Calculated properties

heavily Pb-doped 4H-SiC (P6_3mc) with 2.78% substitution on the Si sublattice (1.3×10²¹ cm⁻³), ordered neutral h-site dopants, 4 C neighbors, undoped-host lattice (r2SCAN), site sym. 3m, w/o SOC; DFT (r2SCAN) (remark: not checked against measurements; another form is close in energy, and other methods may prefer it); shift on doping of the lowest level into which the conduction band edge splits: 0.012 eV; spectral weight of the lowest level into which the conduction band edge splits: 81 %; shift on doping of the second-lowest level into which the conduction band edge splits: 0.223 eV; spectral weight of the second-lowest level into which the conduction band edge splits: 16 %